Computed values

compound; space group; system; method; remark; result
Y3Pd2In3; P31m, no. 157; neutral Y(In), 24-atom supercell, elemental reference states; HSE; doubtful: it includes the strain energy of another functional's geometry; defect formation enthalpy ΔH_f 0.85 eV
D019 Ti3Sn; -; Ag(Sn), doped with 16.7% silver; LDA; doubtful: the average over energy may be far from the value at the Fermi level itself, and can even change the other way; N(E) within ~0.4 eV of E_F 1.168 states/eV per atom
Cu5Si2S7; C2; neutral N interstitial, 28-atom cell; MS-PBEl; -; N(E) within ~0.4 eV of E_F 0.374 states/eV per atom
SrAg9Zn3; C2/m, no. 12; neutral v(Zn) (10-fold site), 26-atom supercell, elemental reference states; SevenNet-0 (machine-learned potential); -; defect formation enthalpy ΔH_f 0.79 eV
BiSbOS2; Cm, no. 8; -; LDA; -; theoretical E_gap 1.18 eV
Ba3TiFe2O9; P-3m1; -; GGA-PBEsol; -; maximum spin magnetic moment on a single atom 3.423 μB
ZrAuAl2; Cmcm, no. 63; (0 1 0)-oriented surface, 15.3 Å thick film; r2SCAN+SOC; -; work function 3.74 eV
Zn8In8PO19; R3m, no. 160; -; HSE; -; maximum spin magnetic moment on a single atom 0.310 μB
Rb2ReI6; Fm-3m, no. 225; -; r²SCAN; "not the ground state; doubtful"; conduction-band effective mass 1.03 m_0
kesterite-type copper zinc germanium sulfide; -; In(Zn), 1 of 4 replaced; r²SCAN; -; substitutional energy 1.64 eV
SrCuIn3; I4mm, no. 107; -; GGA-PBEsol; -; ΔE_f -0.32 eV/atom
Zr3Co3Zn2Hg; Amm2, no. 38; -; HSE; doubtful: the cell isn't fully relaxed; magnetic moment per atom 0.42 μB/atom
CoTeO3 (cobalt tellurite); Pnma, no. 62; (0 0 1)-oriented surface, 7.9 Å thick film; r²SCAN; not the ground state; surface formation energy 0.64 J/m2
Pb7S5Se2; R-3m; neutral S vacancy (site 3 of 3), 42-atom cell; HISS; -; "theoretical largest spacing between adjacent energy levels near the Fermi level 0.581 eV; theoretical E_LUMO − E_HOMO 0.581 eV"
Zr3GaC; Cmcm, no. 63; -; r2SCAN+D3(BJ)-ATM; -; volume 17.7 Å³/atom
TaNiGa; F-43m, no. 216; neutral Ta(Ga), 24-site supercell; BEEF-vdW; -; "net magnetic moment of the simulation cell (spin only) 1.969 μB; maximum spin magnetic moment on a single atom 0.570 μB"